Simulation summary

Compound, Symmetry, Functional, Remark, C11 [GPa], C12 [GPa], C13 [GPa], C33 [GPa], C44 [GPa]
trigonal Ge2Ga2Te5, "P-3m1, no. 164", rVV10, doubtful: the cell is unstable against strain in DFT, 31.95, 59.02, 26.45, 43.16, -29.09